DFT results

crystal  symmetry  system  method  remark  result
zinc indium gallium oxide (ZnInGaO<sub>4</sub>)  R3m, no. 160  substitutional Pt impurity at the In site (Pt<sub>In</sub>), in the growth that favours it most, with chemical potentials relative to the elements of 0 eV for Pt and -2.76 eV for In  r2SCAN with HSE06 band edges  not checked against measurements  formation energy E<sub>f</sub> of the defect with charge +1 for a Fermi level at the top of the valence band -1.70 eV; formation energy E<sub>f</sub> of the defect with charge -1 for a Fermi level at the top of the valence band 4.87 eV; formation energy with the Fermi level at midgap -0.18 eV
OH-terminated α-cristobalite SiO<sub>2</sub>(101), 4.9 single SiOH/nm²  -  reaction B-O-H* + Hf(NMe2)4 → B-O-Hf(NMe2)3* + HNMe2 (next cycle's ligand exchange; following O-H* + BCl3 → O-BCl2* + HCl and then O-BCl2* + H2O → O-BCl(OH)* + HCl and then O-BCl(OH)* + H2O → O-B(OH)2* + HCl; the grafted B is bonded to one O of the surface), 1.63 nm² cell  transition-state theory on r2SCAN+rVV10  this method missed its lab check on barriers; a lower path may exist; the products lie above the transition state  log10 of the surface reaction rate constant in s⁻¹, starting from the adsorbed state, at 100 °C 6.8; log10 of the surface reaction rate constant in s⁻¹, starting from the adsorbed state, at 200 °C 8.0; log10 of the surface reaction rate constant in s⁻¹, starting from the adsorbed state, at 300 °C 8.8; log10 of the surface reaction rate constant in s⁻¹, starting from the adsorbed state, at 400 °C 9.3
a 6-atom Ru cluster on bare AlN(10-10)  -  lowest flat-lying form  r2SCAN+rVV10  the program warned about an electronic state; the flat form isn't level  smallest Ru-Ru separation within the cluster 2.22 angstrom; nearest-neighbour distance to surface N 1.99 angstrom; cluster net charge from Bader analysis -0.86 e; Hirshfeld-partitioned net spin moment on the supported cluster 2.0 μ_B; E<sub>adh</sub> (vs. isolated cluster at its as-adsorbed geometry, positive if bound) 11.53 eV
the reaction CH3C(C)C(C)CH3* + O* → CH3C(C)C(C)CH2* + OH* on Ru(10-11)  -  -  harmonic transition-state theory on rev-vdW-DF2  this method missed its lab check on barriers  log10 of the forward rate coefficient in s⁻¹ per surface site at 200 °C, for unit coverages of the reactants 1.9; log10 of the forward rate coefficient in s⁻¹ per surface site at 300 °C, for unit coverages of the reactants 3.7; log10 of the forward rate coefficient in s⁻¹ per surface site at 400 °C, for unit coverages of the reactants 5.0; log10(k<sub>rev</sub>/s⁻¹) at 300 °C, per site at unit coverages 9.6
Rh(111)-supported Au2 cluster  -  lowest flat-lying form  PBEsol  -  smallest Au-Au separation within the cluster 2.74 angstrom; nearest-neighbour distance to surface Rh 2.65 angstrom; cluster net charge from Bader analysis -0.27 e; Hirshfeld-partitioned net spin moment on the supported cluster 0.0 μ_B; E<sub>adh</sub> (vs. isolated cluster at its as-adsorbed geometry, positive if bound) 4.64 eV
aminated monoclinic HfO<sub>2</sub>(001), with 3.8 bridging NH<sub>2</sub> and 3.8 bridging OH per nm²  -  etch step HF(g) → F (on 1 Hf) + H (on 1 O) (HF splitting its H-F bond, starting over Hf and O), 1.06 nm² cell  RPBE//r2SCAN+rVV10  not checked against measurements; the surface is metastable, as it has a lower form  ΔE<sub>rxn</sub> (separated reactants → product) -0.64 eV; reaction energy ΔE for the same dissociation step (most stable product found relative to the isolated reactants, possibly bonded differently than in the equation) -0.75 eV
Mo  Im-3m, no. 229  ledge along [0-11] characteristic of vicinal planes tilted towards (100) from the (211) face, unreconstructed, one layer high, from the vicinal (411) surface with terraces 4.5 Å wide, for the Mo atom with 12 neighbours within 3.25 Å  PBEsol  -  atomic shift from the bulk-truncated position perpendicular to the vicinal plane (positive toward the vacuum) 0.02 angstrom; average bond length change relative to bulk -0.9 %; centre of gravity of the occupied d states referenced to the Fermi energy -2.59 eV
diamond cubic Si  Fd-3m  Nb on Si's site, in its lowest form at each charge  DD-r2SCAN  -  isotropic elastic dipole in charge state -1 with the Fermi level at the VBM (positive for lattice expansion) 6.1 eV
clean tungsten (110) surface  -  reaction ZrCl4 → ZrCl3* + Cl* at a full inhibitor layer of butanethiol (bound by BuSH → C4H9* + S* + ½ H2; 2.7 per nm²), 1.48 nm² cell  rev-vdW-DF2//r2SCAN+rVV10  not checked against measurements; the inhibitors move aside, over an unknown barrier; the top may be a constrained point on the way into the layer  ΔE‡ relative to the separated reactants -0.06 eV